With PET-OMAD-S (machine-learned potential), we obtain for Cu$_{2}$SiSe$_{3}$ (Cmc2$_{1}$) a lowest optical phonon at the zone centre (negative if imaginary) of 45.21 cm⁻¹.
With MACE-MPA-0 (machine-learned potential), we obtain for YTaN2O (Ima2) a lowest optical phonon at the zone centre (negative if imaginary) of 65.08 cm⁻¹.